Computed values

Q: What does RPBE on r²SCAN+rVV10 geometries give for a short-circuited Ru(0001)/Hf0.5Zr0.5O2(111)/Ru(0001) capacitor with a polar Pca2_1 film (6 cation planes thick, ordered alloy, hcp Ru strained to fit the film, abrupt single-domain model, polarization counted from cubic fluorite, with Si in place of all the outermost cations at its top interface, polarized toward the top interface) (remark: not checked against measurements; the film became distorted at an interface)?
A: The shift of the top interface's electron barrier from the stoichiometric interface's is 0.29 eV.